Simulation summary

According to HSE06, an As-vacancy defect close to the Al$_2$O$_3$-on-InAs(001) interface (InAs termination: In) (interface 1, upper (001) surface of InAs, cation-terminated, adjoining Al$_2$O$_3$: site 2.0 Å within InAs, bonded to 4 In) (remark: one site in one model; one charge is only metastable; a nearby site is lower; a lower state of another sort isn't counted; includes a wider rearrangement of the stack; the defect moves or rebonds away from this site; not converged with the cell's size; this method missed its lab check) has a +1/-1 trap level above the InAs valence band edge of 1.07 eV, a thermodynamic transition level (+1/-1), energy below the conduction band edge of InAs of -0.82 eV, an ε(+1/-1) − E$_{VBM}$, a-Al$_2$O$_3$ of 3.41 eV and an E$_C$ − E$_t$ (+1/-1, a-Al$_2$O$_3$) of 2.03 eV. At the r2SCAN level, a near-interface In vacancy at HfO$_2$ on In-terminated InAs(001) (6.7 Å into the InAs from interface 2, the lower cation-terminated (001) face of InAs against HfO2, at a site bonded to 4 As) (remark: one site in one model; one charge is only metastable; the defect moves or rebonds away from this site; a broken-symmetry spin state; the same calculation in HSE06 missed its lab check) shows a 0/-1 trap level above the InAs valence band edge of 0.43 eV.